Simulation summary

BaNiIn₂(112) surface (Cmcm, #63), nonmagnetic calculation
functional: r²SCAN
work function: 3.2 eV

ZrSnO4 (Cmmm)
functional: r2SCANh
calculated band gap: 3.8 eV

Na₃Cd₄ (Immm, #71)
functional: r2SCAN+rVV10
width of the hyperbolic range of photon energy: 0.00 eV
chroma C*: 1
lightness L*: 91
redness a*: 1
yellowness b*: 0.0
least plasma energy over polarisations: 5.68 eV

rhombohedral Al4C3 (R-3m)
functional: strained cells' levels (r2SCAN, without spin-orbit coupling)
holes' deformation potential: 3.8 eV

CuPt-ordered Ga₀.₅Al₀.₅As
functional: r²SCAN
electron-phonon coupling λ with 0.05 holes per atom in r2SCAN: 0.271
logarithmic mean energy of the phonons that couple with 0.05 holes per atom in r2SCAN: 18.9 meV
superconducting temperature by anisotropic theory with 0.05 holes per atom in r2SCAN: 0.0 K
superconducting temperature with 0.05 holes per atom in r2SCAN: 0.0 K

YbSn3 (Pm-3m)
functional: r²SCAN
density: 8.56 g/cm³
energy above competing phases: -13 meV/atom
cohesive energy: 3.37 eV/atom

CaBi₂ (Cmcm, #63)
functional: r2SCAN, intrinsic part, bands filled at 300 K
spin Hall conductivity in r2SCAN with the spin along its own flow: 309 ħ/e S/cm
spin Hall conductivity in r2SCAN: 398 ħ/e S/cm

Gd₂MgNi₂ (P4/mbm, #127)
functional: Meep, on r2SCAN
wire-grid extinction ratio at 248 nm: 16.8 dB
wire-grid transmittance at 248 nm: 42 %

Ir3Si (I4/mcm)
functional: r²SCAN
spin polarisation of the current, negative for the minority spin: 0.00 %
lowest plasma frequency of any direction: 2.44 eV
highest plasma frequency of any direction: 2.82 eV
resistivity times mean free path: 19.4 10⁻¹⁶ Ω m²
resistivity times mean free path, along the best axis: 18.4 10⁻¹⁶ Ω m²
resistivity times mean free path, along the worst axis: 19.9 10⁻¹⁶ Ω m²

La₂O (P4/mmm, #123)
functional: r2SCAN, from the optical spectrum
plasma energy of the free electrons: 5.46 eV

Sc₇Ge₂Te₂ (Imm2, #44), gap: HSE06, wavelength: 365, period: 100, width: 30, height: 150
functional: PBEsol, with independent particles
film's refractive index n at 365 nm: 2.57
film's extinction coefficient k at 365 nm: 1.92

CaGe2O5 (P-1)
functional: r2SCANh
calculated least direct gap: 4.53 eV
density: 4.89 g/cm³
energy above competing phases: -10 meV/atom
expt.: CaGe2O5 (phase not stated): density 4.86 g/cm³